Computed values

Crystal, Space group, Case, measured, Functional, Result
ScInN2, P4/mmm, -, -, GGA-PBEsol, second-order elastic constant C13 128.1 GPa; second-order elastic constant C33 309.9 GPa; second-order elastic constant C44 130.1 GPa; Poisson's ratio from the Hill-averaged bulk and shear moduli 0.242; isotropic aggregate VP 7.368 km/s; polycrystalline transverse sound velocity 4.295 km/s
YGaN2, P-4m2, -, -, LAK, second-order elastic constant C13 118.6 GPa; second-order elastic constant C33 198.2 GPa; second-order elastic constant C44 35.86 GPa; Poisson's ratio from the Hill-averaged bulk and shear moduli 0.370; isotropic aggregate VP 6.000 km/s; polycrystalline transverse sound velocity 2.723 km/s
TiCuAl, I4mm, -, -, GGA-PBEsol, second-order elastic constant C13 111.0 GPa; second-order elastic constant C33 183.6 GPa; second-order elastic constant C44 111.8 GPa; Drude plasma energy ħω_p averaged over directions 3.795 eV; basal-plane Drude plasma energy ħω_p 3.578 eV; c-axis Drude plasma frequency 4.197 eV
MgZnO2, P4/mmm, -, -, GGA-PBEsol, second-order elastic constant C13 121.8 GPa; second-order elastic constant C33 280.2 GPa; second-order elastic constant C44 111.3 GPa; Poisson's ratio from the Hill-averaged bulk and shear moduli 0.266; isotropic aggregate VP 7.549 km/s; polycrystalline transverse sound velocity 4.260 km/s
TaNbC2, P-3m1, -, -, LDA, second-order elastic constant C13 210.4 GPa; second-order elastic constant C33 660.9 GPa; second-order elastic constant C44 147.8 GPa; Poisson's ratio from the Hill-averaged bulk and shear moduli 0.268; isotropic aggregate VP 7.071 km/s; polycrystalline transverse sound velocity 3.981 km/s
wurtzite aluminium nitride, -, -, "C13 = 99 GPa, C33 = 390 GPa, C44 = 118 GPa (hexagonal, single crystal, 298 K), Poisson's ratio = 0.23 (wurtzite, ceramic), Vickers hardness = 12 GPa (wurtzite, ceramic, 298 K), longitudinal speed of sound = 10127 m/s, or 10.127 km/s (wurtzite)", GGA-PBEsol, second-order elastic constant C13 107.2 GPa; second-order elastic constant C33 357.3 GPa; second-order elastic constant C44 110.8 GPa; Poisson's ratio from the Hill-averaged bulk and shear moduli 0.253; empirical Vickers hardness estimate 18.01 GPa; isotropic aggregate VP 10.54 km/s
InBPSb, R3m, -, -, GGA-PBEsol, second-order elastic constant C13 36.58 GPa; second-order elastic constant C33 184.7 GPa; second-order elastic constant C44 37.16 GPa; Poisson's ratio from the Hill-averaged bulk and shear moduli 0.249; empirical Vickers hardness estimate 7.020 GPa; isotropic aggregate VP 5.082 km/s
TiMoN, R3m, -, -, r²SCAN, second-order elastic constant C13 173.3 GPa; second-order elastic constant C33 443.6 GPa; second-order elastic constant C44 17.78 GPa; Drude plasma energy ħω_p averaged over directions 4.441 eV; basal-plane Drude plasma energy ħω_p 4.472 eV; c-axis Drude plasma frequency 4.380 eV
WCo2Ag, P4/mmm, -, -, GGA-PBEsol, second-order elastic constant C13 244.4 GPa; second-order elastic constant C33 283.6 GPa; second-order elastic constant C44 103.8 GPa; Poisson's ratio from the Hill-averaged bulk and shear moduli 0.387; isotropic aggregate VP 5.012 km/s; polycrystalline transverse sound velocity 2.152 km/s
HfZrCSi, P4/mmm, -, -, GGA-PBEsol, second-order elastic constant C13 59.26 GPa; second-order elastic constant C33 356.4 GPa; second-order elastic constant C44 66.34 GPa; Drude plasma energy ħω_p averaged over directions 2.962 eV; basal-plane Drude plasma energy ħω_p 3.114 eV; c-axis Drude plasma frequency 2.630 eV
AuCu2In, P-3m1, -, -, GGA-PBEsol, second-order elastic constant C13 107.5 GPa; second-order elastic constant C33 199.8 GPa; second-order elastic constant C44 49.86 GPa; Drude plasma energy ħω_p averaged over directions 7.719 eV; basal-plane Drude plasma energy ħω_p 8.102 eV; c-axis Drude plasma frequency 6.887 eV
TaAl2, P6/mmm, -, -, GGA-PBEsol, second-order elastic constant C13 84.29 GPa; second-order elastic constant C33 331.6 GPa; second-order elastic constant C44 88.86 GPa; Poisson's ratio from the Hill-averaged bulk and shear moduli 0.338; isotropic aggregate VP 5.162 km/s; polycrystalline transverse sound velocity 2.554 km/s
Pt2CuAg, P4/mmm, -, -, GGA-PBEsol, second-order elastic constant C13 176.7 GPa; second-order elastic constant C33 232.6 GPa; second-order elastic constant C44 69.34 GPa; Poisson's ratio from the Hill-averaged bulk and shear moduli 0.381; isotropic aggregate VP 4.155 km/s; polycrystalline transverse sound velocity 1.823 km/s
Al2GaP2As, I-4m2, -, -, GGA-PBEsol, second-order elastic constant C13 60.09 GPa; second-order elastic constant C33 123.4 GPa; second-order elastic constant C44 57.99 GPa; Poisson's ratio from the Hill-averaged bulk and shear moduli 0.264; empirical Vickers hardness estimate 6.845 GPa; isotropic aggregate VP 6.437 km/s
In2AlN3, I-4m2, -, -, GGA-PBEsol, second-order elastic constant C13 130.9 GPa; second-order elastic constant C33 204.0 GPa; second-order elastic constant C44 95.85 GPa; Poisson's ratio from the Hill-averaged bulk and shear moduli 0.309; empirical Vickers hardness estimate 10.30 GPa; isotropic aggregate VP 6.367 km/s
TaNbP2, P-6m2, -, -, r²SCAN, second-order elastic constant C13 150.4 GPa; second-order elastic constant C33 432.7 GPa; second-order elastic constant C44 195.5 GPa; Poisson's ratio from the Hill-averaged bulk and shear moduli 0.241; isotropic aggregate VP 6.491 km/s; polycrystalline transverse sound velocity 3.791 km/s
TiMo3, P4/mmm, -, -, r²SCAN, second-order elastic constant C13 142.2 GPa; second-order elastic constant C33 350.0 GPa; second-order elastic constant C44 73.32 GPa; Drude plasma energy ħω_p averaged over directions 7.158 eV; basal-plane Drude plasma energy ħω_p 7.392 eV; c-axis Drude plasma frequency 6.665 eV
WSiC2, P-4m2, -, -, GGA-PBEsol, second-order elastic constant C13 177.8 GPa; second-order elastic constant C33 359.5 GPa; second-order elastic constant C44 71.05 GPa; Drude plasma energy ħω_p averaged over directions 5.747 eV; basal-plane Drude plasma energy ħω_p 5.964 eV; c-axis Drude plasma frequency 5.288 eV
hexagonal niobium diboride, -, -, -, GGA-PBEsol, second-order elastic constant C13 196.2 GPa; second-order elastic constant C33 461.5 GPa; second-order elastic constant C44 238.9 GPa; Drude plasma energy ħω_p averaged over directions 8.502 eV; basal-plane Drude plasma energy ħω_p 8.366 eV; c-axis Drude plasma frequency 8.768 eV
wurtzite cadmium(II) sulfide, P63mc, at 6 GPa, "CdS (P63mc) at ambient pressure: longitudinal speed of sound = 4.25 km/s (single crystal, low temperature, resonant Brillouin scattering), transverse speed of sound = 1.79 km/s; CdS (hexagonal, P63mc) at ambient pressure: C13 = 47.9 GPa (single crystal, 293 K, ultrasonic), C44 = 15.04 GPa (single crystal, constant electric field), Poisson's ratio = 0.38 (polycrystal, 293 K); CdS (wurtzite, P63mc) at ambient pressure: C33 = 91.83 GPa (single crystal, 300 K, adiabatic)", GGA-PBEsol, second-order elastic constant C13 75.71 GPa; second-order elastic constant C33 115.3 GPa; second-order elastic constant C44 10.28 GPa; Poisson's ratio from the Hill-averaged bulk and shear moduli 0.438; isotropic aggregate VP 4.426 km/s; polycrystalline transverse sound velocity 1.466 km/s
W2BSi, P-6m2, -, -, GGA-PBEsol, second-order elastic constant C13 199.7 GPa; second-order elastic constant C33 496.5 GPa; second-order elastic constant C44 204.8 GPa; Drude plasma energy ħω_p averaged over directions 4.798 eV; basal-plane Drude plasma energy ħω_p 4.404 eV; c-axis Drude plasma frequency 5.501 eV
HfWN2, P-6m2, -, -, GGA-PBEsol, second-order elastic constant C13 163.1 GPa; second-order elastic constant C33 641.4 GPa; second-order elastic constant C44 199.3 GPa; Drude plasma energy ħω_p averaged over directions 1.879 eV; basal-plane Drude plasma energy ħω_p 2.222 eV; c-axis Drude plasma frequency 0.845 eV
TiSi2C3, I-4m2, +1% biaxial strain in the (001) plane, -, GGA-PBEsol, second-order elastic constant C13 135.6 GPa; second-order elastic constant C33 304.4 GPa; second-order elastic constant C44 74.54 GPa; ΔE vs. the undeformed cell 2.215 meV/atom; mean in-plane stress (negative in compression) 3.249 GPa; Poisson's ratio from the Hill-averaged bulk and shear moduli 0.305
GaAlN2, R3m, -, -, GGA-PBEsol, second-order elastic constant C13 84.72 GPa; second-order elastic constant C33 412.9 GPa; second-order elastic constant C44 95.17 GPa; Poisson's ratio from the Hill-averaged bulk and shear moduli 0.260; empirical Vickers hardness estimate 16.84 GPa; isotropic aggregate VP 8.516 km/s